First-principles data

At the DFT-r2SCAN level, KH4F5 in I41/a shows an average Bader charge of K of 0.92 e, an average Bader charge of H of 0.75 e and an average Bader charge of F of -0.78 e.
According to r²SCAN+U+rVV10, Rb4Mn3SnCl12 in Im-3m, #229 has an average electron effective mass of 0.77 m₀.
According to DFT-r2SCAN, ScIr2Ga4 in R-3m, #166 has a partial DOS of Sc 3d states at EF per eV and Sc atom of 0.64, a partial DOS of Ir 5d states at EF per eV and Ir atom of 0.41, a partial DOS of Ga 4s states at EF per eV and Ga atom of 0.054 and a partial DOS of Ga 4p states at EF per eV and Ga atom of 0.28.
At the DFT-r2SCAN level, YPdGe2 in R-3m shows an imaginary part of the interband dielectric function at 0.5 eV of 29, an imaginary part of the interband dielectric function at 0.75 eV of 22, an imaginary part of the interband dielectric function at 1 eV of 22, an imaginary part of the interband dielectric function at 1.25 eV of 21, an imaginary part of the interband dielectric function at 1.5 eV of 18 and an imaginary part of the interband dielectric function at 2 eV of 19.
At the DFT-r2SCAN level, Ce3Mg2Pt3Ga in Amm2, #38 shows a V/N of 22.0 Å³/atom.
According to r²SCAN+rVV10, BaNiNpSe3 in Cmcm, #63 has a heat of formation of -1.63 eV per atom.
At the r²SCAN+rVV10 level, Rb2K2BeAs2 in R-3m, #166 shows a VB1–VB2 splitting of 0.00 eV.
At the DFT-r2SCAN level, Ti2Rh3Ge in Cmmm shows a Ge 4p electron count per atom (filled states) of 2.9 and a Ge 4p-band center vs. EF (occupied states) of -4.52 eV.